The Alᵢ defect in ZrAl (Cmcm) was studied in DFT (PBEsol) (remark: the same calculation in r2SCAN missed its lab check on diffusion in compounds), where its migration barrier along the a axis equals 0.39 eV, its Q_a (E_f + E_m), stoichiometric crystal at 300 °C equals 2.90 eV, its migration barrier along b equals 1.53 eV, its Q_b (formation plus migration), stoichiometric composition at 300 °C equals 4.04 eV, its activation energy for migration along [001] equals 1.21 eV and its E_a of diffusion along [001], formation energy included, stoichiometric material at 300 °C equals 3.72 eV.
Within DFT (PBEsol), the Al adatom on Al-terminated A15 Mo3Al(210) (ideal cut, lowest-energy termination) (remark: the same calculation in r2SCAN missed its lab check on pure metals' adatoms; this ideal face wouldn't be stable in equilibrium) is found to have a hopping barrier along [001] of 1.46 eV and a barrier height for migration crosswise to [001] of 2.36 eV.
Within r2SCAN meta-GGA, diffusion of the Sc vacancy in bulk Al3Sc (remark: this method missed its lab check) is found to have an E_m of 3.87 eV.
Fᵢ diffusion in gold (Fm3̄m) (path: the lowest for long-range travel) was studied in DFT (PBEsol), where its migration energy equals 0.37 eV.
Within HSE06 hybrid DFT, Mgᵢ diffusion in HZO (Pc) (an ordered alloy, path: the lowest for long-range travel along one line, charge +2) (remark: not checked against measurements) is found to have a migration energy of 2.51 eV.
Within HSE06 hybrid DFT, Clᵢ diffusion in zinc blende silicon carbide (path: the lowest for long-range travel, charge +1) (remark: not checked against measurements) is found to have a migration energy of 1.79 eV.
Cu_ad on the Al-terminated (110) surface of CuAl (C2/m) (ideal cut, lowest-energy termination, cell with β = 125°) was studied in DFT (PBEsol) (remark: the same calculation in r2SCAN missed its lab check on pure metals' adatoms; its lowest form is Cu on Al's site plus Al adatom; this ideal face wouldn't be stable in equilibrium), where its hopping barrier along [11̄0] equals 0.72 eV, its activation energy Q for [11̄0] diffusion, formation plus migration, at exact stoichiometry and 300 °C equals 0.93 eV and its transition state energy E_TS along [11̄0] with the unreconstructed defect as the energy zero equals 0.50 eV.
Within DFT (PBEsol), the aluminum interstitial migrating along the Σ5 (310)[001] symmetric tilt boundary in a bicrystal of CsCl-type RuAl (remark: not checked against measurements; may depend on the cell's width) is found to have a migration barrier E_m, [13̄0] direction of 3.00 eV.
Within r2SCAN meta-GGA, Al migration by the interstitial mechanism in TiB2 (P6/mmm) (remark: not checked against measurements) is found to have an in-plane migration barrier, (001) plane of 2.43 eV, an E_m (3D) of 2.89 eV, an E_int − E_min, with E_int for the true interstitial and E_min for the lowest-energy form, on a host site of 2.26 eV and a diffusion barrier between interstitial sites, excluding paths that rest on a host atom's site of 0.17 eV.
a surface monovacancy on (111)-oriented bcc W (in a larger cell of 135 sites, ideal cut) was studied in DFT (PBEsol) (remark: the same calculation in r2SCAN missed its lab check on pure metals' adatoms; this ideal face wouldn't be stable in equilibrium), where its migration energy equals 2.02 eV.
The Siᵢ defect in diplatinum silicide (I4/mmm) was studied in r2SCAN meta-GGA (remark: this method missed its lab check on diffusion in compounds; a lower path may exist), where its activation energy for migration along [001] equals 1.50 eV and its E_a of diffusion along [001], formation energy included, stoichiometric material at 300 °C equals 4.61 eV.
Within r2SCAN meta-GGA, Ca vacancy in Al2Ca (Fd-3m) (remark: this method missed its lab check on diffusion in compounds) is found to have a migration energy of 0.68 eV and a diffusion activation energy Q, E_f + E_m, stoichiometric composition at 300 °C of 2.14 eV.
Within HSE06 on r2SCAN geometries, Ruᵢ diffusion in diniobium nitride (P3̄1m) (remark: not checked against measurements; a lower, disordered structure isn't counted; a hybrid on so coarse a k-mesh is unreliable in a metal) is found to have an in-plane migration barrier, (001) plane of 0.57 eV.
a vacant Al site on the Al-terminated (111) facet of OsAl (structure type CsCl) (ideal cut, lowest-energy termination) was studied in RPBE (remark: the same calculation in r2SCAN missed its lab check on pure metals' adatoms; its lowest form is Os vacancy plus Os on Al's site; this ideal face wouldn't be stable in equilibrium; uses lower magnetic states in which it wasn't relaxed), where its migration energy equals 1.79 eV and its migration barrier counted from the lowest metastable state on its path equals 0.99 eV.
a vacant Si site on the Si-terminated (101) facet of NiSi (structure type MnP) (top atoms shifted to the lowest form found in the cut's own cell) was studied in RPBE (remark: the same calculation in r2SCAN missed its lab check on pure metals' adatoms; this form of the face wouldn't be stable in equilibrium), where its hopping barrier along [010] equals 0.26 eV and its activation energy Q for [010] diffusion, formation plus migration, at exact stoichiometry and 300 °C equals 0.76 eV.
P migration by the interstitial mechanism in wurtzite BeO (P63mc) (path: the lowest for long-range travel, charge -1) was studied in r2SCAN meta-GGA (remark: not checked against measurements), where its migration energy equals 1.05 eV.